Calculated properties

formula & symmetry & system & functional & result \\
\hline
calcium wolframate & I4$_1$/a, No. 88 & +3% uniaxial strain along [001], other dimensions held & GW (G₀W₀@PBE) & theoretical bandgap 6.13 eV \\
Ag1 Ga6 Sn1 & P4/mmm, No. 123 & - & r²SCAN+D3(BJ) & density of states within about 0.2 eV of the Fermi energy 0.372 states/eV per atom \\
Co3 Ti2 Zr1 & P4/mmm, No. 123 & - & DFT (PBEsol) & density of states within about 0.2 eV of the Fermi energy 0.882 states/eV per atom; Hill shear modulus 57.02 GPa; E$_{Hill}$ 155.0 GPa; elastic stiffness constant C$_{11}$ 252.3 GPa; elastic stiffness constant C$_{12}$ 172.4 GPa; elastic stiffness constant C$_{13}$ 122.7 GPa \\
Cr1 S4 Ti4 & I4/m, No. 87 & on the lattice of V4CrS4 & r2SCAN meta-GGA & density of states within about 0.2 eV of the Fermi energy 0.356 states/eV per atom \\
Cd1 Hg1 Te8 Zn6 & Cm, No. 8 & -1.5% uniaxial strain along [010] & DFT (PBEsol) & m$_h$* (harmonic average over directions) 0.192 m_0; elastic strain energy 1.253 meV atom⁻¹; uniaxial stress (+ tensile, − compressive) -0.854 GPa \\
As2 La2 Ni2 Si1 Sn1 & P4mm, No. 99 & +1% biaxial strain in the (001) plane & PET-MAD-S 1.6 (machine-learned potential) & average volume per atom 21.5 A^3/atom \\
Be2 Hg3 S4 Se1 & Imm2, No. 44 & - & r2SCAN meta-GGA & theoretical bandgap 0.77 eV \\
Au2 Bi1 In1 Sn1 & C2/m, No. 12 & - & HSE06 hybrid DFT & average volume per atom 25.2 A^3/atom \\